First-principles data

Task: estimate the LAK on r2SCAN geometries result for a Ga atom (bonded to 5 O; 1.99 Å from the defect) at an O vacancy with one H 3.4 Å away (charge +1; as H on metal; the missing O was bonded to 1 In and 3 Ga; the metals nearest to the vacant site are Ga at 1.8 Å, Ga at 2.0 Å, Ga at 2.2 Å, In at 2.7 Å and Ga at 3.3 Å) in non-crystalline In-Ga oxide of metal composition In:Ga = 1:2 (remark: such values missed their lab check; a learned potential made the glass; the sign means little, as η is near 1).
Answer: ⁷¹Ga quadrupolar coupling constant C_Q -25.3 MHz

Task: estimate the RPBE result for W self-diffusion along the Σ9 (221)[1-10] symmetric tilt grain boundary in bcc W (remark: the same calculation in r2SCAN missed its lab check).
Answer: activation energy Q for diffusion parallel to [1-10], incl. any defect formation 1.48 eV and activation energy Q for diffusion parallel to [11-4], incl. any defect formation 2.50 eV

Task: estimate the HISS result for interstitial O in amorphous In-Ga-Zn oxide (In:Ga:Zn = 4:1:1) (Fermi level at the conduction band minimum, against ½O2) (remark: a learned potential made the glass; not checked against measurements, and a related check on crystals missed).
Answer: standard deviation of the formation energy over sites, charge state -2 0.35 eV

Q: What does r²SCAN give for an In atom (bonded to 5 O; 2.91 Å from the defect) at interstitial H (charge +1; as a hydroxyl; nearest metals Ga at 2.5 Å, In at 2.5 Å, Ga at 2.8 Å, Zn at 2.9 Å and In at 2.9 Å) in amorphous oxide with a metal composition of In:Ga:Zn = 2:1:3 (remark: such values missed their lab check, which had only other elements; a learned potential made the glass; the sign means little, as η is near 1)?
A: The ¹¹⁵In quadrupolar coupling constant C_Q is 279 MHz and the η (EFG) is 0.90.

Q: What does rev-vdW-DF2 give for the surface reaction (CH3)3CNH2_ads → (CH3)3CNH_ads + H_ads on Mo(110) with 2.9 × 10¹⁴ cm⁻² of preadsorbed (CH3)3CN (slab area 1.75 × 10⁻¹⁴ cm² per cell) (remark: this method missed its lab check on clean surfaces' barriers)?
A: The activation energy from the adsorbed reactant is 0.85 eV and the transition-state level on the energy profile, with the gas-phase reactant as zero is 0.44 eV.

Task: estimate the rev-vdW-DF2 result for an ordered monolayer of the thiol C8H18S (R-SH → RS* + ½ H2, R = octyl) on bare RuAl(110) (3.19 molecules per nm², 2 per cell) (remark: not checked against measurements; r2SCAN+rVV10's magnetism here may be an artefact).
Answer: reaction energy per molecule relative to the uncoated surface and gas-phase molecules (negative = favorable) -2.76 eV, SAM formation energy per area vs the unfunctionalized surface and gas-phase precursor (favorable when negative) -8.8 eV/nm² and work function of the surface without the monolayer 4.96 eV

Task: estimate the r2SCAN+rVV10 result for the reaction La-O + HCl → La-Cl + H-O of one molecule with one La-O bond in amorphous phase of LaAlO3 (one typical site: 2.43 Å bond, attacked La with 8 O neighbors, leaving O with 4 La neighbors, angles to the bond 103°, 105° and 110°) (remark: this method missed its lab check on reaction energies; a learned potential made the glass; other bonds change too; the search is unsure in glasses with a metal; the molecule falls apart with no barrier; the attacked bond doesn't fully break; includes a lasting rearrangement of the glass).
Answer: reaction energy ΔE referenced to the isolated molecule and the bare glass, negative if favorable -0.34 eV

Task: estimate the r2SCAN+rVV10 result for AlN(10-10), bare before modification, with each of 4.3 N per nm² replaced by 3 F (periodic surface cell, 0.93 nm² in area) (remark: a rebuilt layer, which a real surface needn't reach).
Answer: number of back bonds broken in the simulation cell 2

Q: What does optB88-vdW//rev-vdW-DF2 give for H* on Al/Ir-terminated IrAl(110) with 8.8 CH3* per nm² (slab area 1.02 × 10⁻¹⁴ cm² per cell) (remark: the same calculation in rev-vdW-DF2 missed its lab check on clean surfaces)?
A: The energy of formation from H2(g) is -0.29 eV and the change in adsorption energy relative to the clean surface (positive = weaker binding) is 0.28 eV.

Task: estimate the HSE06 result for tetragonal (P42/nmc) HfO2 with Tb on 18.8% of the cation sites and compensating vacancies on 4.69% of the O sites (stress-free, one quasi-random Hf26Tb6O61 cell) (remark: the same calculation in r2SCAN+rVV10 missed its lab check; the tetragonal cell is distorted, and is tetragonal only on average; linear only in small fields; functionals disagree widely; nearer to cubic than to tetragonal).
Answer: ⟨ε^S⟩, static relative permittivity 37.2, smallest principal component of the clamped static dielectric tensor 26.6, intermediate principal static κ at fixed strain 33.0 and highest principal static k value at fixed strain 52.0

Q: What does HSE06 on r2SCAN geometries give for an O atom (bonded to 2 Ga and 1 Zn; 2.40 Å from the defect) at an O vacancy (charge +2; the missing O was bonded to 3 Ga; nearest metals Ga at 2.0 Å, Ga at 2.1 Å, Ga at 2.7 Å, Ga at 2.7 Å and Zn at 3.2 Å) in non-crystalline Ga-Zn oxide of metal composition Ga:Zn = 5:1 (remark: such values missed their lab check; a learned potential made the glass)?
A: The ¹⁷O quadrupolar coupling constant C_Q is 6.19 MHz.

Task: estimate the rev-vdW-DF2 result for the surface reaction IrF6_ads → IrF5_ads + F_ads on Ir(211) with 6.4 × 10¹⁴ cm⁻² of preadsorbed CH3 (slab area 1.09 × 10⁻¹⁴ cm² per cell) (remark: this method missed its lab check on clean surfaces' barriers; it binds differently on the clean surface).
Answer: ΔΔE_TS (covered − clean, each vs. gas phase) 0.79 eV

Task: estimate the r2SCAN ΔSCF on r2SCAN+rVV10 geometries result for a Co atom (bonded to 7 C, and to Zr of the surface) of intact adsorbed CoCp(CO)2 on bare m-ZrO2(-111) surface (adsorbate coverage of 0.75 per nm²) (remark: not checked against measurements; less sure, as electrons probably drifted into a level that the hole pulls down; less sure for a transition metal in a compound).
Answer: core-level Co 2p3/2 binding-energy shift relative to Co bonded to 7 C in gaseous CoCp(CO)2 -1.34 eV and final-state (screening) part of the Co 2p3/2 shift (relative to Co bonded to 7 C in gaseous CoCp(CO)2) -1.48 eV

Q: What does RPBE give for an ideal fcc Cu crystal (tension normal to (001) at 0 K, lateral lattice fixed, no shear, smallest cell so no slip is possible, tensile stress positive)?
A: The σ_nn(ε = 0%) is -0.1 GPa, the σ_nn(ε = 3%) is 4.0 GPa, the σ_nn(ε = 6%) is 7.7 GPa, the σ_nn(ε = 9%) is 10.8 GPa, the σ_nn(ε = 12%) is 13.3 GPa and the σ_nn(ε = 15%) is 15.3 GPa.

Task: estimate the DD-PBE0 on HSE06 geometries result for a Ti–Ca defect pair (Ti_Ga–Ca_Ga) in monoclinic gallium sesquioxide (charge +1, spin 1/2, on the Ga site with 6 O at a mean 2.00 Å and the Ga site with 6 O at a mean 2.00 Å, about C1 symmetry, nucleus: Ga with 6 O at 1.93 to 2.07 Å, 2.07 Å from the atom with the most spin).
Answer: ⁶⁹Ga quadrupole coupling constant 15.7 MHz and spin density integrated over the atom's Voronoi cell -0.005 electrons

Task: estimate the rev-vdW-DF2//r2SCAN+rVV10 result for the reaction Cl* + H* → HCl (ligand's removal by adsorbed hydrogen; following HCl → Cl* + H*) on bare Al(111) (1.10 nm² cell) (remark: not checked against measurements).
Answer: reaction energy ΔE_r to the isolated products 1.14 eV, ΔE_rxn (adsorbed products, before desorption) 0.96 eV and desorption energy E_des (gaseous product) 0.18 eV

Task: estimate the r2SCAN+rVV10 result for the band of the Si-H stretch of SiH2 bonded to N and O (the higher in wavenumber of 2 such; one mode per cell) at the reacting site before the step O-H* + O-SiH2(NEt2)* → (O)2SiH2* + HNEt2 (earlier: SiH2(NEt2)2 binds at O-H and loses NEt2 as HNEt2) on amorphous InGaZnO4 with a surface OH density of 6.9 nm⁻² (computational cell 1.2 nm² in area) (remark: one small patch, and a learned potential made the glass).
Answer: average interatomic distance in the bonds that stretch 1.485 angstrom and interatomic force constant along the bond axis, from the Cartesian Hessian 15.9 eV/Å²

Q: What does r2SCAN+rVV10 give for the reaction Si-Si + CH3OH → Si-OCH3 + H-Si of one molecule with one Si-Si bond in hydrogenated amorphous silicon (a-Si:H) containing 10% hydrogen (H12Si108 supercell) (at one 2.45 Å bond picked for a low transition state, with the attacked Si bonded to 1 H and 3 Si, and the leaving Si to 4 Si at angles of 109°, 119° and 122° to the bond) (remark: this method missed its lab check on reaction energies; a learned potential made the glass; some cells of the glass have a lower form; includes a settling of the glass itself)?
A: The Gibbs free energy of reaction at 25 °C with each gas at 1 bar is -1.52 eV, the Gibbs free energy of reaction at 400 °C with each gas at 1 bar is -0.83 eV and the Gibbs free energy of reaction at 900 °C with each gas at 1 bar is 0.03 eV.

Task: estimate the PBEsol result for Ag3Sn in Pmmn (D0a structure, axes b < c < a, in tension along [001], other stresses relaxed).
Answer: true stress at 1% tensile strain 0.69 GPa, true stress at 2.5% tensile strain 1.70 GPa, true stress at 5% tensile strain 3.04 GPa, true stress at 7.5% tensile strain 3.90 GPa, true stress at 10% tensile strain 4.70 GPa and true stress at 11.2% tensile strain 5.05 GPa

Task: estimate the r2SCAN ΔSCF on HSE06 geometries result for a Si atom (bonded to 3 O at 1.60 to 1.62 Å and 1 N at 1.86 Å; 2.4 Å from the defect's centre; 2.6 Å into the amorphous SiO2 from the interface at the Si face (0001) of 4H-SiC) at interstitial H (charge +1; 1.4 Å into the amorphous SiO2 from the interface at the Si face (0001) of 4H-SiC) in a stack of nitrided SiO2 on the polar faces of 4H-SiC (remark: atoms' shifts narrowly missed their lab check; one small model of the interface; the frozen core made Si's shifts 12% too large in test molecules).
Answer: ΔE_B(Si 2p) relative to the same atom in the defect-free system 1.12 eV

Q: What does HSE06 (partly with r2SCAN force constants) + T-matrix give for Sc on Si's site in 3C-SiC in F-43m (charge -1) (remark: not checked against measurements; the defect's scattering is probably a little low; a charged defect's resonance can depend on the cell's size; from a small supercell, whose images affect the defect strongly)?
A: The lowest frequency of resonant phonon scattering, identified from phase shifts, sharp or broad is 6.3 THz.

Q: What does harmonic transition-state theory on rev-vdW-DF2 give for the reaction Al(C2H5)(dmap)* → Al(dmap)* + C2H5* on Al-terminated NiAl(100) (dmap: 1-dimethylamino-2-propoxide) (remark: this method missed its lab check on barriers; the barrier may be far too high, as the path may not begin at the reactant's lowest pose; no saddle, as the path falls straight to the products)?
A: The base-10 logarithm of the forward reaction rate constant in s⁻¹ at 200 °C is 9.6, the base-10 logarithm of the forward reaction rate constant in s⁻¹ at 300 °C is 10.1, the base-10 logarithm of the forward reaction rate constant in s⁻¹ at 400 °C is 10.4 and the base-10 logarithm of the per-site reverse rate constant in s⁻¹ at 300 °C and unit coverages is 6.9.

Q: What does r2SCAN ΔSCF on r2SCAN+rVV10 geometries give for an N atom (in C12H35HfN4; bonded to 2 C and Hf) of reacted Hf(NEtMe)4 (turned into C12H35HfN4 (with H3 from the slab, on O)) on TiN(111), with a full layer of O in the places of the next N, and H on one O in three (coverage 0.62 per nm²) (remark: its lab check passed, but had no case like this; an idealized termination; other products may be lower)?
A: The initial-state part of BE(N 1s) − BE(substrate N 1s) is 0.70 eV.

Q: What does TASK on r2SCAN+rVV10 geometries give for an MFM capacitor at V = 0 (film: Pca21 Hf0.5Zr0.5O2 (001), both electrodes: RuO2 (100) with O termination) (8 cation planes thick, ordered alloy, rutile RuO2 strained to fit the film, abrupt single-domain model, polarization counted from cubic fluorite, with 1 O added for each outermost cation at its top interface) (remark: not checked against measurements; carriers spilled into the film in r2SCAN+rVV10, so barriers and fields reflect a pinned band edge, not the interface; sensitive to spin; such voltages were far off in lab checks, mostly with the wrong sign)?
A: The (φ_n^top − φ_n^bottom)/e at zero displacement field is 1.90 V.